At the r2SCAN meta-GGA level, barium yttrium copper arsenide (BaYCuAs2) (space group R3m) shows a formation energy of -1.24 eV atom⁻¹.

At the r²SCAN+rVV10 level, chalcopyrite-type copper iron selenide shows a formation energy of -0.34 eV atom⁻¹.

According to r2SCAN meta-GGA, Ti2IrH2 (space group I4/mmm) has a formation energy of -0.71 eV atom⁻¹.

At the HSE06 hybrid DFT level, rock-salt CaSe (space group Fm-3m) shows a formation energy of -2.21 eV atom⁻¹. Experimentally, CaSe (Fm-3m) has a formation enthalpy of -1.908 eV/atom (single crystal, 298 K).

According to r²SCAN+rVV10, SrGeAs2 (space group I-42d) has a formation energy of -0.67 eV atom⁻¹.

At the r2SCAN meta-GGA level, rhodium antimonide (RhSb) (space group P6_3/mmc) shows a formation energy of -0.52 eV atom⁻¹.

At the r²SCAN+D4 level, L-antimony(III) oxyfluoride shows a formation energy of -1.93 eV atom⁻¹.

At the r2SCAN meta-GGA level, Li2Tl2SiO4 (space group C2) shows a formation energy of -1.95 eV atom⁻¹.

At the r2SCAN meta-GGA level, LiSb3O4Br2 (space group Amm2) shows a formation energy of -1.38 eV atom⁻¹.

At the r²SCAN+rVV10 level, radium strontium chloride (Ra2SrCl6) (space group P-3m1) shows a formation energy of -2.93 eV atom⁻¹.

According to r2SCAN meta-GGA, W2TcAlSi5 (space group P4/nmm) has a formation energy of -0.43 eV atom⁻¹.

According to r2SCAN meta-GGA, Nb2AlC MAX phase (space group P6_3/mmc) has a formation energy of -0.60 eV atom⁻¹.

According to HSE06 hybrid DFT, skutterudite cobalt triphosphide has a formation energy of -0.48 eV atom⁻¹. Experiment gives CoP3 (Im-3) a formation enthalpy of -65 kcal/mol (298 K).

At the r²SCAN+rVV10 level, LiGa2SbSe2 (space group I-4m2) shows a formation energy of -0.70 eV atom⁻¹.

According to r²SCAN+rVV10, barium cadmium antimonide (BaCd2Sb2) (space group P-3m1) has a formation energy of -0.68 eV atom⁻¹.

At the r²SCAN+rVV10 level, zirconium indium nitride (Zr2InN) (space group P6_3/mmc) shows a formation energy of -1.27 eV atom⁻¹.

According to r2SCAN meta-GGA, MgCuGe3As5 (space group P1) has a formation energy of -0.17 eV atom⁻¹.

According to DFT (PBEsol), Li2Cd2In intermetallic (space group R3m) has a formation energy of -0.24 eV atom⁻¹.

At the r2SCAN meta-GGA level, petedunnite (CaZnSi2O6) (space group C2/c) shows a formation energy of -2.87 eV atom⁻¹.

According to r²SCAN+rVV10, PbZrS3 (space group Pnma) has a formation energy of -1.33 eV atom⁻¹.

At the r2SCAN meta-GGA level, rhodium iridium copper germanide (RhIrCuGe) (space group F-43m) shows a formation energy of -0.25 eV atom⁻¹.

At the DFT (PBEsol) level, La2ScRu intermetallic (space group Pnma) shows a formation energy of -0.19 eV atom⁻¹.

According to r²SCAN+rVV10, DyCl3 (space group Cmcm) has a formation energy of -2.72 eV atom⁻¹. As measured, it has a formation enthalpy of -977 kJ/mol (γ, PuBr3 type, 298 K).

At the r2SCAN meta-GGA level, erbium niobium carbide (ErNb4C5) (space group I4/m) shows a formation energy of -0.61 eV atom⁻¹.

According to DFT (PBE), PdCl2 (palladium chloride) (space group Pnnm) has a formation energy of -0.52 eV atom⁻¹. As measured, PdCl2 (phase not stated) has a formation enthalpy of -190 kJ/mol, or -0.65625 eV/atom (298 K).

According to r2SCAN meta-GGA, yttrium zinc aluminum silicide (YZnAlSi) (space group Pmm2) has a formation energy of -0.36 eV atom⁻¹.

According to DFT (PBE), LiIr2Be (space group Fm-3m) has a formation energy of -0.20 eV atom⁻¹.

At the r2SCAN meta-GGA level, lanthanum nickel palladium iodide (La2NiPdI) (space group Cm) shows a formation energy of -0.90 eV atom⁻¹.

According to r²SCAN+rVV10, LiAuSe (space group Fddd) has a formation energy of -0.70 eV atom⁻¹.

At the r2SCAN meta-GGA level, lithium zinc oxide (Li2Zn2O3) (space group C2/m) shows a formation energy of -1.70 eV atom⁻¹.

At the r²SCAN+rVV10 level, actinium arsenide (AcAs) (space group Fm-3m) shows a formation energy of -1.78 eV atom⁻¹.

At the r2SCAN meta-GGA level, sinoite (disilicon dinitride oxide) shows a formation energy of -1.83 eV atom⁻¹. Experiment gives it a formation enthalpy of -887.5 kJ/mol (sinoite, 298.15 K).